Computed values

W4PtS10 in C2/m; r²SCAN+rVV10; density of states within about 0.4 eV of the Fermi level: 0.252 states/eV per atom
TiTaHfCo6Si6 in Fmm2, under 15 GPa pressure; MS0; density of states within about 0.4 eV of the Fermi level: 0.385 states/eV per atom
Al6Co5 in Immm, ε_[100] = +1.6%, uniaxial; HSE06; density of states within about 0.4 eV of the Fermi level: 0.254 states/eV per atom; energy relative to the unstrained cell: 3.140 meV/atom; uniaxial stress, positive in tension: 5.146 GPa
TiNb3Co7Cu in R3m, -1.5% uniaxial strain along [11-20]; r²SCAN; density of states within about 0.4 eV of the Fermi level: 1.292 states/eV per atom; energy relative to the unstrained cell: 2.825 meV/atom; uniaxial stress, positive in tension: -4.947 GPa
Pt6Zn3Al2Ga in Cmmm; HSE06; density of states within about 0.4 eV of the Fermi level: 0.200 states/eV per atom
Hf2NbV3N6 in P3m1, same cell size and shape as Cr3NbHf2N6; PBEsol; density of states within about 0.4 eV of the Fermi level: 0.612 states/eV per atom
Sn4VTe10 in P-3m1; rVV10; density of states within about 0.4 eV of the Fermi level: 0.788 states/eV per atom; spin polarisation near the Fermi level: 20.91 %; largest spin moment on one atom: 1.955 μB
paramontroseite VO2 in Pnma, -2% uniaxial strain along [001]; r²SCAN; density of states within about 0.4 eV of the Fermi level: 0.413 states/eV per atom; spin polarisation near the Fermi level: 99.92 %; largest spin moment on one atom: 0.847 μB; energy relative to the unstrained cell: 1.152 meV/atom; uniaxial stress, positive in tension: -1.695 GPa
URuGa5 in P4/mmm, +2.4% uniaxial strain along [001]; SOGGA; density of states within about 0.4 eV of the Fermi level: 0.852 states/eV per atom; largest spin moment on one atom: 1.758 μB
Nb12TiTa2 in I4/m, ε_[001] = -2.25%, uniaxial; r²SCAN; density of states within about 0.4 eV of the Fermi level: 1.377 states/eV per atom; energy relative to the unstrained cell: 4.287 meV/atom; uniaxial stress, positive in tension: -3.433 GPa
V2ScB6 in P6/mmm, ordering with P6/mmm symmetry, 50% of pairs unlike; optB88-vdW; density of states within about 0.4 eV of the Fermi level: 0.327 states/eV per atom
In4B2N3As3 in P3m1; r²SCAN; density of states within about 0.4 eV of the Fermi level: 0.231 states/eV per atom
4Hc-TaSe2 in P63mc; LDA; density of states within about 0.4 eV of the Fermi level: 0.683 states/eV per atom
CO2 in Fm-3m, at 6 GPa; mTASK; density of states within about 0.4 eV of the Fermi level: 0.537 states/eV per atom
LiFeO2 in I41/amd, spins up-up-down-down; PBEsol; density of states within about 0.4 eV of the Fermi level: 0.719 states/eV per atom; largest spin moment on one atom: 2.550 μB; energy relative to the parallel start: 19.95 meV per Fe atom; vs experiment: LiFeO2 (tetragonal, I41/amd): ordered moment = 4.5 μB (for Fe, 77 K)
NbGeC2 in P3m1; revTPSS; density of states within about 0.4 eV of the Fermi level: 0.322 states/eV per atom
HfZnLaAs3 in P21/m, ε_[001] = +2.4%, uniaxial; vdW-DF-C09; density of states within about 0.4 eV of the Fermi level: 0.139 states/eV per atom
TiTaSi4 in P2/c, (100) biaxial strain, ε = -1.5%; r²SCAN; density of states within about 0.4 eV of the Fermi level: 0.258 states/eV per atom; energy relative to the unstrained cell: 7.764 meV/atom; mean in-plane stress, positive in tension: -6.087 GPa
ordered SnS1.2Te0.8 in P3m1; r²SCAN+D3(BJ); density of states within about 0.4 eV of the Fermi level: 0.244 states/eV per atom
ordered GeS1.25Te0.75 in P3m1; HSE06+D3(BJ); density of states within about 0.4 eV of the Fermi level: 0.312 states/eV per atom
WTa3As4 in Cc; TM; density of states within about 0.4 eV of the Fermi level: 0.410 states/eV per atom
Cu9Cd2Ge in P4/mmm; HISS; density of states within about 0.4 eV of the Fermi level: 0.187 states/eV per atom
Co6NiTi in P4/mmm, ordering with P4/mmm symmetry, 33% of pairs unlike; PBEsol; density of states within about 0.4 eV of the Fermi level: 1.173 states/eV per atom; spin polarisation near the Fermi level: -56.32 %; largest spin moment on one atom: 1.586 μB; magnetocrystalline anisotropy (positive for an easy axis): -0.003 meV/atom; magnetocrystalline anisotropy per volume (positive for an easy axis): -0.049 MJ/m³; orbital moment of the most magnetic element: 0.066 μB
NbY6Se12 in R-3; r²SCAN; density of states within about 0.4 eV of the Fermi level: 0.492 states/eV per atom